1. cubic diamond (C), Co on a lattice site (Co_{C}), charge -2, spin 3/2, about Td symmetry, nucleus: C with 4 C at 1.54 Å, 4.62 Å from the atom with the most spin, mean of 4 alike: DFT-HSE06 A_iso(¹³C) 1.18 MHz, ¹³C anisotropic hyperfine parameter b (A∥ = a + 2b) 0.15 MHz, spin density integrated over the atom's Voronoi cell 0.001 electrons
2. 4H-SiC, complex formed by a Si antisite on the C site and F at an interstitial site (Si_{C}–Fᵢ), 4H polytype, charge 0, spin 1/2, on the hexagonal site of C, about Cs symmetry, nucleus: C with 4 Si at 1.86 to 1.90 Å, 3.17 Å from the atom with the most spin: DFT-HSE06 (remark: this charge is never the stable one) A_iso(¹³C) 21.0 MHz, ¹³C anisotropic hyperfine parameter b (A∥ = a + 2b) 6.34 MHz, spin density integrated over the atom's Voronoi cell 0.060 electrons, local s-channel spin population (PAW-sphere projection) 0.004 electrons, net p-electron spin within the atom's projector augmented-wave sphere 0.032 electrons